TaSbO5 in No. 12 by GGA-PBE → formation energy from the elements -2.05 eV/atom
Zn2CdMg3Se6 in No. 156 by r²SCAN → formation energy from the elements -1.12 eV/atom
NbMoS2Se2 in R3m by PBE+D3(BJ) → formation energy from the elements -0.91 eV/atom
BiSnInAg9 in No. 156 by DFT-LDA (remark: doubtful: it includes the strain energy of another functional's geometry) → formation energy from the elements 0.07 eV/atom
MoSnS4 in No. 187 by rVV10 → formation energy from the elements -0.50 eV/atom
Re3Si in No. 223 by MACE-MPA-0 (machine-learned potential) → formation energy from the elements 0.26 eV/atom; vs experimental value: Re3Si (phase not stated): formation enthalpy -52.72 kJ/mol
ordered Hf0.75Ti0.25Se2 in No. 65 by GGA-PBEsol → formation energy from the elements -0.91 eV/atom
Hg2AsF in No. 160 by DFT-LDA → formation energy from the elements -0.46 eV/atom